We ran PBEsol+DMFT on FeTl5Cd in Ama2 and found that its calculated energy band gap is 0.00 eV.
We ran HSE06 on In₃GaAl₃P₇ in No. 160 (biaxially strained by +1% in the (0001) plane) and found that its V/N is 22.9 Å^3/atom.
We ran r2SCAN on Ti₂P in No. 62 and found that its formation energy from the elements is -1.16 eV atom⁻¹.
We ran MS2 on GeI2 in P63mc and found that its electron band mass is 0.32 m0.
We ran MACE-MPA-0 (machine-learned potential) on CsKNa2Te2 in I-4m2 and found that its V/N is 38.2 Å^3/atom.
We ran PBEsol+U on EuCd₂ in No. 74 and found that its density of states within about 0.4 eV of the Fermi energy is 0.603 states/eV per atom, its spin polarization around the Fermi energy is 2.27 % and its largest local spin magnetic moment μ_spin is 6.760 μB.
When molybdenum monocarbide in No. 216 is calculated with PBEsol, the formation energy from the elements is 0.46 eV atom⁻¹. In the lab, MoC (phase not stated) shows a formation enthalpy of -28.5 kJ/mol (298.15 K).
We ran HSE12 on B11 TiAu in No. 129 and found that its density of states within about 0.2 eV of the Fermi energy is 0.343 states/eV per atom and its ⟨v_F⟩ is 6.628 10⁵ m/s.